With r²SCAN+SOC, we obtain for SnGaZnSb3 in #44 a DOS within ~0.4 eV of EF of 0.060 states/eV per atom.

Calculations on Ir2B3 in #194 with DFT (PBEsol) yield a lowest optical-branch frequency at the BZ center (negative for an imaginary mode) of 76.40 1/cm.

Calculations on CaFAt in #129 with r²SCAN+D4 yield a cell volume per atom of 26 Å³ per atom.

With hybrid DFT (HSE06), we obtain for the point defect Pt_{Cu} in CuNi3La2As4 in #115 (1 out of 4) (remark: doubtful: it includes the strain energy of another functional's geometry) a substitution energy E_sub of -0.5 eV.

With vdW-DF-cx, we obtain for Pt substituting for Pd in SrPd2GeP in I4mm (1 in 10) a DOS within ~0.4 eV of EF of 0.494 states/eV per atom.

Calculations on V substituting for Cr in Rb2NaCrCl6 in Fm-3m (1 in 4) with DFT (PBEsol) yield a net spin magnetisation per cell of 11 μB and a largest local magnetic moment (spin contribution) of 2.807 μB.

With DFT (r2SCAN), we obtain for the point defect Pd_{Au} in Zn3AuSr4 in #25 (1 out of 4) a DOS within ~0.4 eV of EF of 0.724 states/eV per atom.

Calculations on CrV8(100) surface in #139 (d_slab = 13.3 Å) with DFT-LDA yield a calculated E_gap of 0.0 eV.

Calculations on Cd substituting for Sb (8-fold site) in Ce3TiSb5 in P63/mcm (1 in 20) with DFT (PBEsol) yield a length of lattice vector a of 9.170 Å, a lattice constant c of 6.145 Å, an average distance from the impurity site to the 8 nearest atoms of 3.242 Å and a volume change per atom of -0.351 %.

Calculations on the point defect In_{Sn} (next to 6 S) in PtSn3S7Se in #8 (1 out of 6) with DFT (PBEsol) yield a calculated E_LUMO − E_HOMO of 0.000 eV.

With DFT (r2SCAN), we obtain for CaCs2Cl2I2(100) surface in #139 (d_slab = 13.5 Å) an EA of 1.1 eV.

Calculations on the point defect Co_{Pd} (6-fold site) in TlPd2Se3 in #164 (1 out of 12) with hybrid DFT (HSE06) (remark: doubtful: it includes the strain energy of another functional's geometry) yield a substitution energy E_sub of 0.3 eV.

With DFT (r2SCAN), we obtain for the (100) surface of Ca6AuAg in I4/mmm (7.8 Å film) an E_surf of 0.6 J/m².

With v2-sregTM, we obtain for the (110) surface of NbNi in P4/mmm (9.6 Å film) a DOS within ~0.2 eV of EF of 1.063 states/eV per atom.

Calculations on Zn substituting for Ag (next to 11 Ag and 1 As) in Ag8As in I4/mmm (1 in 24) with DFT (r2SCAN) yield a substitution energy E_sub of 0.0 eV.

When undoped AlN (phase not stated) is measured, the band gap is 6.28 eV (5 K, direct, optical absorption). With MVS, we obtain for the point defect Cl_{N} in B1 AlN (dopant: Cl, 6.25%) (remark: doubtful: the moment doesn't fit the electron count, so bands are partly filled on this k-mesh) a calculated max. energy gap near EF of 4.131 eV and a calculated E_LUMO − E_HOMO of 0.000 eV.

With BEEF-vdW, we obtain for the point defect Nb_{Ta} in a sheet of TaHfS3Se (1 out of 6) a calculated max. energy gap near EF of 0.224 eV and a calculated E_LUMO − E_HOMO of 0.020 eV.

With hybrid DFT (HSE06), we obtain for a neutral Ga vacancy in InGaS2 in I4/mcm (32-atom cell, from the pure elements) (remark: doubtful: it includes the strain energy of another functional's geometry) an E_form of 4.4 eV.

Calculations on a neutral O vacancy (4-fold site) in In2TiO5 in Cmcm (32-atom cell) with DD-r²SCANH yield a calculated max. energy gap near EF of 3.260 eV and a calculated E_LUMO − E_HOMO of 3.260 eV.

Calculations on Ti2In2O7(110) surface in #12 (d_slab = 10.4 Å) with DFT (r2SCAN) yield a calculated minimum direct band gap of 3.468 eV.

Calculations on Cu3MgO4 in #65 with DFT (r2SCAN) (remark: doubtful: the cell's symmetry or starting geometry may have kept it from a lower structure) yield an E_f of -1.2 eV atom⁻¹.

With DFT (PBEsol), we obtain for a (11-20) film of Sr2AsI (about 9 Å thick (on the ordered crystal's own axes), with N for the outermost As) an ionization energy of 2.8 eV.

Calculations on Zr8Sc in #191 with DFT (PBEsol) yield a calculated E_gap of 0.0 eV.

With r²SCAN+rVV10, we obtain for Nb2O5 in #11 (remark: doubtful) a reciprocal of the direction-averaged inverse hole effective mass of 2.863 mₑ.